Calculated properties

r2SCAN+rVV10 gives the band of the Si-O stretch of OH bonded to Si (mixed with the bend of OH bonded to Si; motion of the slab's own bonds; 8 modes per cell) at the reacting site after the step O-SiMe3* + AlCl3 → O-AlCl2* + SiMe3Cl (earlier: SiMe3(NMe2) binds at O-H and loses NMe2 as HNMe2) on α-cristobalite SiO₂(101) surface with 4.9 single silanol groups per nm² (cell area 1.6 nm²) (remark: the product may have lower forms) a mean length of the stretching bonds of 1.626 Å, a Cartesian force constant between the bond's two atoms (along the bond) of 27.0 eV/Å² and a share of the named motion in the band of 54 %.